RhCuAg3 (space group Cm) by r2SCAN meta-GGA -> heat of formation 0.18 eV atom⁻¹
RhGaBr6 (space group C2) by r2SCAN meta-GGA (remark: doubtful: it includes the strain energy of another functional's geometry) -> heat of formation -0.89 eV atom⁻¹
Co3AlGa2 (space group P-3m1, trigonal) by DFT (PBEsol) -> heat of formation -0.44 eV atom⁻¹
TaNb3As4O4 (space group Cm, monoclinic) by HSE06 hybrid DFT -> heat of formation -1.15 eV atom⁻¹
MgZnGa6 (space group P4/mmm, tetragonal) by DFT (PBEsol) -> heat of formation -0.02 eV atom⁻¹
SrCaZn2Sn2 (space group P3m1, trigonal) by PET-OMAD-S (machine-learned potential) -> heat of formation -0.54 eV atom⁻¹
K2ZnCdSTe2 (space group Cm) by TM (remark: doubtful: it includes the strain energy of another functional's geometry) -> heat of formation -0.80 eV atom⁻¹
TiW2CN2 (space group Amm2) by BLYP (remark: doubtful: it includes the strain energy of another functional's geometry) -> heat of formation -0.60 eV atom⁻¹